DFT results

- ordered K0.75Na0.25Cl2F [#139]: HSE06 theoretical smallest valence-to-conduction band gap at the same k-point 4.050 eV, direction-averaged hole mass mh (harmonic mean) 2.154 mₑ
- TiMo4 [#12], +2% (010) biaxial strain: EAM (force field) atomic volume 16.4 Å³/atom
- SrMg2Sb2O8 [#147]: PBEsol (remark: without LO-TO splitting) maximum zone-center phonon frequency (no LO-TO splitting) 923 cm-1
- CrRhPd6 [#123]: r²SCAN (remark: not the ground state; doubtful; without LO-TO splitting) maximum zone-center phonon frequency (no LO-TO splitting) 216 cm-1
- CsK2AsO4 [I-42m], +1% uniaxial strain along [110]: HSE06 theoretical band gap 5.20 eV
- ordered Al0.4Ga0.6As [#44]: HSE06 theoretical smallest valence-to-conduction band gap at the same k-point 1.891 eV [experimental value: Al0.4Ga0.6As (alloy, F-43m): band gap = 1.92 eV (film, 296 K, band-edge photoluminescence peak energy, composition by AES)]
- In4Al3Sb2As5 [#160], -1.6% (10-10) biaxial strain: PBEsol atomic volume 27.2 Å³/atom
- Sr2CdBi2 [#36]: r²SCAN incompressibility 30 GPa
- SiSSe [#14], +2% [001] uniaxial strain, lateral dimensions fixed: HSE06+D3 theoretical smallest valence-to-conduction band gap at the same k-point 3.946 eV, median photon energy hν for optical transitions 7.780 eV, strain energy Es 1.627 meV/atom, applied uniaxial stress (σ > 0 for tension) 1.048 GPa
- NbMoS4 [#164]: r2SCAN-L (remark: doubtful: it includes the strain energy of another functional's geometry) formation enthalpy -1.07 eV atom⁻¹
- Ta2Cr3Ru [#166]: PET-OMat-S (machine-learned potential) formation enthalpy -0.13 eV atom⁻¹
- Mg3Y3RhCuZn [#174]: PBEsol D(E) averaged from about 0.4 eV below to about 0.4 eV above EF 0.762 states/eV per atom